First-principles data

Compound, Case, Method, Remark, Result
fivefold-coordinated site on ScF₃(100), "ligand transfer F* + GeCl4 → Cl* + GeFCl3, which hands Cl to a top Sc atom (originally bonded to 5 F), surface unit cell of 1.62 nm²", transition-state theory on rev-vdW-DF2//r2SCAN+rVV10, r2SCAN+rVV10 missed its lab check on barriers; the products lie above the transition state, "base-10 logarithm of the forward rate per unoccupied site in s⁻¹, from the gas at 1 Torr, 150 °C -0.3; base-10 logarithm of the forward rate per unoccupied site in s⁻¹, from the gas at 1 Torr, 250 °C -0.2; base-10 logarithm of the forward rate per unoccupied site in s⁻¹, from the gas at 1 Torr, 350 °C -0.1; base-10 logarithm of the forward rate constant in s⁻¹ at 150 °C, with the adsorbed state as the initial state 7.9; base-10 logarithm of the forward rate constant in s⁻¹ at 250 °C, with the adsorbed state as the initial state 8.8; base-10 logarithm of the forward rate constant in s⁻¹ at 350 °C, with the adsorbed state as the initial state 9.5"
otherwise Cl-covered Ge(001)-2×1, "reaction Si3H8(g) → Si2H5* + SiH3* (dissociative adsorption) at the two atoms of one dimer (bare Ge and bare Ge), 2.56 nm² cell", transition-state theory on rev-vdW-DF2//r2SCAN+rVV10, r2SCAN+rVV10 missed its lab check on barriers; one fragment hasn't reached its own site, "log10 of the rate in s⁻¹ per unoccupied site for gas-phase reactant at 1 Torr crossing the barrier at 400 °C 2.1; base-10 logarithm of the rate constant (s⁻¹) at 300 °C, with the adsorbed state as the initial state 7.3; base-10 logarithm of the rate constant (s⁻¹) at 400 °C, with the adsorbed state as the initial state 8.0; base-10 logarithm of the rate constant (s⁻¹) at 500 °C, with the adsorbed state as the initial state 8.5"
otherwise H-covered diamond(111), "reaction H(g) + SiH2Cl* → SiH2* + HCl(g) (abstraction by a radical) at a surface C atom, a neighbouring C bears H, 0.88 nm² cell", transition-state theory on rev-vdW-DF2//r2SCAN+rVV10, r2SCAN+rVV10 missed its lab check on barriers, log10 of the rate in s⁻¹ per unoccupied site for gas-phase reactant at 1 Torr crossing the barrier at 700 °C 4.5; log10 of the rate in s⁻¹ per unoccupied site for gas-phase reactant at 1 Torr crossing the barrier at 900 °C 4.7; log10 of the rate in s⁻¹ per unoccupied site for gas-phase reactant at 1 Torr crossing the barrier at 1100 °C 4.8
α-cristobalite SiO₂(101) with single silanols (one OH per surface Si) at 4.9 per nm², "reaction O-VO(OiPr)2* + H → O-VO(OiPr)* + iPrOH (ligand's removal by a hydrogen atom; following O-H* + VO(OiPr)3 → O-VO(OiPr)2* + iPrOH; the grafted V is bonded to one O of the surface), surface cell area 1.63 nm²", transition-state theory on HSE06-D3(BJ)//r2SCAN+rVV10, not checked against measurements, log10 of the rate in s⁻¹ per unoccupied site for gas-phase reactant at 1 Torr crossing the barrier at 100 °C 1.1; log10 of the rate in s⁻¹ per unoccupied site for gas-phase reactant at 1 Torr crossing the barrier at 200 °C 2.0; log10 of the rate in s⁻¹ per unoccupied site for gas-phase reactant at 1 Torr crossing the barrier at 300 °C 2.6; log10 of the rate in s⁻¹ per unoccupied site for gas-phase reactant at 1 Torr crossing the barrier at 400 °C 3.0
"zinc-blende-structure ZnS(110), clean", "etch step SOCl2(g) → Cl (on 1 Zn) + SOCl (on 1 S) (SOCl2 breaking its S-Cl bond), surface unit cell of 1.22 nm²", transition-state theory on HSE06-D3(BJ)//r2SCAN+rVV10, not checked against measurements; the saddle may be that of another motion, "base-10 logarithm of the forward rate per unoccupied site in s⁻¹, from the gas at 1 Torr, 600 °C 3.5; base-10 logarithm of the forward rate constant in s⁻¹ at 25 °C, with the adsorbed state as the initial state 7.4; base-10 logarithm of the forward rate constant in s⁻¹ at 250 °C, with the adsorbed state as the initial state 9.7; base-10 logarithm of the forward rate constant in s⁻¹ at 600 °C, with the adsorbed state as the initial state 11.0"
SnF₄ (001) surface, "ligand transfer F* + GeCl4 → Cl* + GeFCl3, which hands Cl to a top Sn atom (originally bonded to 6 F), surface unit cell of 1.65 nm²", transition-state theory on HSE06-D3(BJ)//r2SCAN+rVV10, r2SCAN+rVV10 missed its lab check on barriers, "base-10 logarithm of the forward rate per unoccupied site in s⁻¹, from the gas at 1 Torr, 150 °C -8.4; base-10 logarithm of the forward rate per unoccupied site in s⁻¹, from the gas at 1 Torr, 250 °C -6.7; base-10 logarithm of the forward rate per unoccupied site in s⁻¹, from the gas at 1 Torr, 350 °C -5.6; base-10 logarithm of the forward rate constant in s⁻¹ at 150 °C, with the adsorbed state as the initial state -0.5; base-10 logarithm of the forward rate constant in s⁻¹ at 250 °C, with the adsorbed state as the initial state 1.8; base-10 logarithm of the forward rate constant in s⁻¹ at 350 °C, with the adsorbed state as the initial state 3.4"
H-terminated 3C-SiC(001)-(2×1), "reaction NH2(g) + H* → NH3(g) (abstraction by a radical) at a surface Si atom, surface cell area 1.52 nm²", transition-state theory on r2SCAN+rVV10, this method missed its lab check on barriers; a higher saddle may lie on the way, log10 of the rate in s⁻¹ per unoccupied site for gas-phase reactant at 1 Torr crossing the barrier at 1100 °C 4.3; log10 of the rate in s⁻¹ per unoccupied site for gas-phase reactant at 1 Torr crossing the barrier at 1350 °C 4.4; log10 of the rate in s⁻¹ per unoccupied site for gas-phase reactant at 1 Torr crossing the barrier at 1600 °C 4.5
β-ZrF₄ (100) surface, "ligand transfer F* + Ga(CH3)3 → CH3* + GaF(CH3)2, which hands CH3 to a top Zr atom (originally bonded to 6 F), surface unit cell of 1.54 nm²", transition-state theory on ωB97M-V//r2SCAN+rVV10, r2SCAN+rVV10 missed its lab check on barriers; a higher saddle may lie on the way; a lower path may exist; the products lie above the transition state, "base-10 logarithm of the forward rate per unoccupied site in s⁻¹, from the gas at 1 Torr, 350 °C 4.0; base-10 logarithm of the forward rate constant in s⁻¹ at 150 °C, with the adsorbed state as the initial state 10.9; base-10 logarithm of the forward rate constant in s⁻¹ at 250 °C, with the adsorbed state as the initial state 11.1; base-10 logarithm of the forward rate constant in s⁻¹ at 350 °C, with the adsorbed state as the initial state 11.3"
"α-Al₂O₃(0001) after chlorination, with 5.1 terminal Cl/nm² and 5.1 bridging OH/nm²", "reaction O-H* + WF6 → O-WF5* + HF (first ligand exchange), 1.37 nm² surface cell", transition-state theory on r2SCAN+rVV10, this method missed its lab check on barriers; a higher saddle may lie on the way; a lower path may exist; other bonds change too, log10 of the gas-surface reaction rate per available site (s⁻¹) at a reactant partial pressure of 1 Torr and 100 °C -32.4; log10 of the gas-surface reaction rate per available site (s⁻¹) at a reactant partial pressure of 1 Torr and 200 °C -25.4; log10 of the gas-surface reaction rate per available site (s⁻¹) at a reactant partial pressure of 1 Torr and 300 °C -20.8; log10 of the gas-surface reaction rate per available site (s⁻¹) at a reactant partial pressure of 1 Torr and 400 °C -17.5
otherwise adsorbate-free GaAs(110) surface, "reaction PH3(g) + Cl* → PH2* + HCl(g) (exchange with a surface group; the molecule's H atom bonds to the surface group's Cl atom, and the rest of the molecule stays on the surface) at a surface Ga atom, H bonded to a neighbouring As, A = 1.35 nm² per cell", transition-state theory on r2SCAN+rVV10, not checked against measurements; a lower path may exist; the barrier may be largely the molecule's release from another site; the products lie above the transition state, "log10 of the rate in s⁻¹ per unoccupied site for gas-phase reactant at 1 Torr crossing the barrier at 400 °C -2.6; log10 of the rate in s⁻¹ per unoccupied site for gas-phase reactant at 1 Torr crossing the barrier at 550 °C -1.7; log10 of the rate in s⁻¹ per unoccupied site for gas-phase reactant at 1 Torr crossing the barrier at 700 °C -1.0; base-10 logarithm of the rate constant (s⁻¹) at 400 °C, with the adsorbed state as the initial state 0.5; base-10 logarithm of the rate constant (s⁻¹) at 550 °C, with the adsorbed state as the initial state 2.8; base-10 logarithm of the rate constant (s⁻¹) at 700 °C, with the adsorbed state as the initial state 4.3"
"Si(100)-(2×1), with one F on each dimer atom", "etch step (*Si)SiF3 + Br(g) → *Si• + SiBrF3(g) (Br• breaking the last Si-Si back bond; once the site has reacted with 2 F2), 1.18 nm² cell", transition-state theory on r2SCAN+rVV10, this method missed its lab check on barriers; a barrierless path may exist; semilocal DFT tends to lower or remove radicals' barriers; without the halogen atom's spin-orbit coupling, "base-10 logarithm of the forward rate per unoccupied site in s⁻¹, from the gas at 1 Torr, 25 °C 1.6; base-10 logarithm of the forward rate per unoccupied site in s⁻¹, from the gas at 1 Torr, 250 °C 2.6; base-10 logarithm of the forward rate per unoccupied site in s⁻¹, from the gas at 1 Torr, 600 °C 3.2"
clean InN(0001)-(2×2) with In adatoms, "reaction N2H4(g) → N2H3* + H* (dissociative adsorption; N2H3 goes to the In rest atom and H to the In adatom) at an adatom and the nearest rest atom (bare In and bare In), surface cell area 1.30 nm²", transition-state theory on rev-vdW-DF2//r2SCAN+rVV10, r2SCAN+rVV10 missed its lab check on barriers; its electronic state is in doubt, log10 of the rate in s⁻¹ per unoccupied site for gas-phase reactant at 1 Torr crossing the barrier at 400 °C 3.3; log10 of the rate in s⁻¹ per unoccupied site for gas-phase reactant at 1 Torr crossing the barrier at 550 °C 3.0; log10 of the rate in s⁻¹ per unoccupied site for gas-phase reactant at 1 Torr crossing the barrier at 700 °C 2.9
HfF₄ (100) surface, "ligand transfer F* + In(CH3)3 → CH3* + InF(CH3)2, which hands CH3 to a top Hf atom (originally bonded to 6 F), surface unit cell of 1.52 nm²", transition-state theory on rev-vdW-DF2//r2SCAN+rVV10, r2SCAN+rVV10 missed its lab check on barriers; the products lie above the transition state, "base-10 logarithm of the forward rate per unoccupied site in s⁻¹, from the gas at 1 Torr, 250 °C 4.4; base-10 logarithm of the forward rate per unoccupied site in s⁻¹, from the gas at 1 Torr, 350 °C 3.5; base-10 logarithm of the forward rate constant in s⁻¹ at 150 °C, with the adsorbed state as the initial state 11.8; base-10 logarithm of the forward rate constant in s⁻¹ at 250 °C, with the adsorbed state as the initial state 12.0; base-10 logarithm of the forward rate constant in s⁻¹ at 350 °C, with the adsorbed state as the initial state 12.1"
fluorinated (1̄11) facet of m-HfO₂ carrying 18.3 F per square nanometre, "ligand transfer F* + SiHCl(CH3)2 → H* + SiFCl(CH3)2, which hands H to a top Hf atom (originally bonded to 5 F and 3 O), surface unit cell of 1.31 nm²", transition-state theory on RPBE//r2SCAN+rVV10, "r2SCAN+rVV10 missed its lab check on barriers; the starting site has a lower form; the surface is metastable, as it has a lower form", "base-10 logarithm of the forward rate per unoccupied site in s⁻¹, from the gas at 1 Torr, 150 °C -18.9; base-10 logarithm of the forward rate per unoccupied site in s⁻¹, from the gas at 1 Torr, 250 °C -15.4; base-10 logarithm of the forward rate per unoccupied site in s⁻¹, from the gas at 1 Torr, 350 °C -13.0"
"m-WO₃(001), clean surface", "etch step *W + *OH + HF(g) → *W-F + H2O(g) (HF turning OH into H2O; once the site has reacted with 1 HF), surface unit cell of 1.08 nm²", transition-state theory on RPBE//r2SCAN+rVV10, not checked against measurements; the barrier may be largely the molecule's release from another site; the products lie above the transition state, "base-10 logarithm of the forward rate per unoccupied site in s⁻¹, from the gas at 1 Torr, 600 °C 1.8"
fluorinated bixbyite In₂O₃(111) with 3.4 F/nm², "ligand transfer F* + SiCl3(CH3) → Cl* + SiFCl2(CH3), which hands Cl to a top In atom (originally bonded to 3 O and 3 F), surface unit cell of 1.78 nm²", transition-state theory on rev-vdW-DF2//r2SCAN+rVV10, r2SCAN+rVV10 missed its lab check on barriers, "base-10 logarithm of the forward rate per unoccupied site in s⁻¹, from the gas at 1 Torr, 150 °C -6.6; base-10 logarithm of the forward rate per unoccupied site in s⁻¹, from the gas at 1 Torr, 250 °C -5.3; base-10 logarithm of the forward rate per unoccupied site in s⁻¹, from the gas at 1 Torr, 350 °C -4.4"
"surface-fluorinated β-Ga₂O₃(010), 11.6 F nm⁻²", "ligand transfer F* + SiF3Cl → Cl* + SiF4, which hands Cl to a top Ga atom (originally bonded to 3 F and 2 O), surface unit cell of 1.37 nm²", transition-state theory on RPBE//r2SCAN+rVV10, "r2SCAN+rVV10 missed its lab check on barriers; the barrier may be largely the molecule's release from another site; the surface is metastable, as it has a lower form", "base-10 logarithm of the forward rate per unoccupied site in s⁻¹, from the gas at 1 Torr, 150 °C -12.3; base-10 logarithm of the forward rate per unoccupied site in s⁻¹, from the gas at 1 Torr, 250 °C -10.0; base-10 logarithm of the forward rate per unoccupied site in s⁻¹, from the gas at 1 Torr, 350 °C -8.4"
TiO₂ termination of the clean tetragonal SrTiO₃(001) surface, "etch step Br2(g) → Br (on 1 O) + Br (on 1 Ti) (Br2 breaking its Br-Br bond), surface unit cell of 1.21 nm²", transition-state theory on ωB97M-V//r2SCAN+rVV10, not checked against measurements; a lower path may exist, "base-10 logarithm of the forward rate per unoccupied site in s⁻¹, from the gas at 1 Torr, 25 °C 2.9; base-10 logarithm of the forward rate per unoccupied site in s⁻¹, from the gas at 1 Torr, 250 °C 2.2; base-10 logarithm of the forward rate per unoccupied site in s⁻¹, from the gas at 1 Torr, 600 °C 2.0; base-10 logarithm of the forward rate constant in s⁻¹ at 25 °C, with the adsorbed state as the initial state 6.6; base-10 logarithm of the forward rate constant in s⁻¹ at 250 °C, with the adsorbed state as the initial state 9.0; base-10 logarithm of the forward rate constant in s⁻¹ at 600 °C, with the adsorbed state as the initial state 10.2"
otherwise H-terminated GaN(0001), "reaction N2H4(g) + CH3* → N2H3* + CH4(g) (exchange with a surface group; the molecule's H atom bonds to the surface group's C atom, and the rest of the molecule stays on the surface) at a surface Ga atom, fractional H surface coverage 0.75, Ga-H at a neighbouring site, slab supercell with 1.05 nm² surface area per side", transition-state theory on r2SCAN+rVV10, not checked against measurements, "log10 of the rate in s⁻¹ per unoccupied site for gas-phase reactant at 1 Torr crossing the barrier at 900 °C 4.3; log10 of the rate in s⁻¹ per unoccupied site for gas-phase reactant at 1 Torr crossing the barrier at 1100 °C 3.8; base-10 logarithm of the rate constant (s⁻¹) at 700 °C, with the adsorbed state as the initial state 6.1; base-10 logarithm of the rate constant (s⁻¹) at 900 °C, with the adsorbed state as the initial state 7.3; base-10 logarithm of the rate constant (s⁻¹) at 1100 °C, with the adsorbed state as the initial state 8.1"
Ge(001) surface with a 2×1 surface unit cell and Cl termination, "reaction SiH4(g) + Cl* → SiH3* + HCl(g) (exchange with a surface group; the two bonds swap partners) at a surface Sn atom next to Ge, surface cell area 2.56 nm²", transition-state theory on ωB97M-V//r2SCAN+rVV10, not checked against measurements, "log10 of the rate in s⁻¹ per unoccupied site for gas-phase reactant at 1 Torr crossing the barrier at 300 °C -11.0; log10 of the rate in s⁻¹ per unoccupied site for gas-phase reactant at 1 Torr crossing the barrier at 400 °C -8.8; log10 of the rate in s⁻¹ per unoccupied site for gas-phase reactant at 1 Torr crossing the barrier at 500 °C -7.2; base-10 logarithm of the rate constant (s⁻¹) at 300 °C, with the adsorbed state as the initial state -3.3; base-10 logarithm of the rate constant (s⁻¹) at 400 °C, with the adsorbed state as the initial state -1.0"
(2×1)-reconstructed Si₀.₅Ge₀.₅(100) surface with each dimer atom terminated by one hydrogen atom, "etch step (*Ge)(*Si)GeF2 + HF(g) → (*Si)GeF3 + *GeH (HF breaking the Ge-Ge back bond; once the site has reacted with 1 HF), reacting Ge with initial Ge–F 1.75, 1.77 Å, Ge–Si 2.39 Å and Ge–Ge 2.43 Å, 2.43 Å bond cleaved, 1.22 nm² supercell", transition-state theory on rev-vdW-DF2//r2SCAN+rVV10, r2SCAN+rVV10 missed its lab check on barriers; one random arrangement of the alloy, "log10 of the forward rate per vacant site (s⁻¹) from the gas at a reactant partial pressure of 1 Torr and 25 °C -20.1; log10 of the forward rate per vacant site (s⁻¹) from the gas at a reactant partial pressure of 1 Torr and 250 °C -10.2; log10 of the forward rate per vacant site (s⁻¹) from the gas at a reactant partial pressure of 1 Torr and 600 °C -4.9; log10 of the forward rate constant (s⁻¹) at 25 °C, starting from the adsorbed reactant -16.9; log10 of the forward rate constant (s⁻¹) at 250 °C, starting from the adsorbed reactant -4.3; log10 of the forward rate constant (s⁻¹) at 600 °C, starting from the adsorbed reactant 2.4"
H-covered AlN(0001) surface with (2×2) periodicity and N adatoms, "reaction H(g) + H* → H2(g) (abstraction by a radical) at a surface N adatom, surface cell area 1.00 nm²", transition-state theory on RPBE//r2SCAN+rVV10, r2SCAN+rVV10 missed its lab check on barriers, log10 of the rate in s⁻¹ per unoccupied site for gas-phase reactant at 1 Torr crossing the barrier at 1100 °C 4.2; log10 of the rate in s⁻¹ per unoccupied site for gas-phase reactant at 1 Torr crossing the barrier at 1350 °C 4.5; log10 of the rate in s⁻¹ per unoccupied site for gas-phase reactant at 1 Torr crossing the barrier at 1600 °C 4.7
clean InSb(110), "reaction H2S(g) → SH* + H* (dissociative adsorption; SH goes to the In atom and H to the Sb atom) at two bonded surface atoms (bare In and bare Sb), 1.80 nm² cell", transition-state theory on rev-vdW-DF2//r2SCAN+rVV10, r2SCAN+rVV10 missed its lab check on barriers, "log10 of the rate in s⁻¹ per unoccupied site for gas-phase reactant at 1 Torr crossing the barrier at 300 °C -0.4; log10 of the rate in s⁻¹ per unoccupied site for gas-phase reactant at 1 Torr crossing the barrier at 400 °C 0.1; log10 of the rate in s⁻¹ per unoccupied site for gas-phase reactant at 1 Torr crossing the barrier at 500 °C 0.5; base-10 logarithm of the rate constant (s⁻¹) at 300 °C, with the adsorbed state as the initial state 5.0; base-10 logarithm of the rate constant (s⁻¹) at 400 °C, with the adsorbed state as the initial state 6.2; base-10 logarithm of the rate constant (s⁻¹) at 500 °C, with the adsorbed state as the initial state 7.1"
clean Au(111) surface, "etch step HCl(g) → Cl (on 3 Au) + H (on 1 Au) (HCl breaking its H-Cl bond), surface unit cell of 1.16 nm²", transition-state theory on RPBE//r2SCAN+rVV10, not checked against measurements, "base-10 logarithm of the forward rate per unoccupied site in s⁻¹, from the gas at 1 Torr, 25 °C -13.1; base-10 logarithm of the forward rate per unoccupied site in s⁻¹, from the gas at 1 Torr, 250 °C -6.1; base-10 logarithm of the forward rate per unoccupied site in s⁻¹, from the gas at 1 Torr, 600 °C -2.2"
InF₃ (011̄2) surface, "ligand transfer F* + HBr → Br* + HF, which hands Br to a top In atom (originally bonded to 6 F), surface unit cell of 1.17 nm²", transition-state theory on RPBE//r2SCAN+rVV10, r2SCAN+rVV10 missed its lab check on barriers, "base-10 logarithm of the forward rate per unoccupied site in s⁻¹, from the gas at 1 Torr, 150 °C 0.0; base-10 logarithm of the forward rate per unoccupied site in s⁻¹, from the gas at 1 Torr, 250 °C 0.6; base-10 logarithm of the forward rate per unoccupied site in s⁻¹, from the gas at 1 Torr, 350 °C 0.9"
otherwise adsorbate-free GaSb(110) surface, "reaction PH3(g) + CH3* → PH2* + CH4(g) (exchange with a surface group; the molecule's H atom bonds to the surface group's C atom, and the rest of the molecule stays on the surface) at a surface Ga atom, H bonded to a neighbouring Sb, A = 1.58 nm² per cell", transition-state theory on HSE06-D3(BJ)//r2SCAN+rVV10, not checked against measurements, "log10 of the rate in s⁻¹ per unoccupied site for gas-phase reactant at 1 Torr crossing the barrier at 400 °C -0.6; log10 of the rate in s⁻¹ per unoccupied site for gas-phase reactant at 1 Torr crossing the barrier at 550 °C -0.1; log10 of the rate in s⁻¹ per unoccupied site for gas-phase reactant at 1 Torr crossing the barrier at 700 °C 0.2; base-10 logarithm of the rate constant (s⁻¹) at 400 °C, with the adsorbed state as the initial state 2.6; base-10 logarithm of the rate constant (s⁻¹) at 550 °C, with the adsorbed state as the initial state 4.3; base-10 logarithm of the rate constant (s⁻¹) at 700 °C, with the adsorbed state as the initial state 5.4"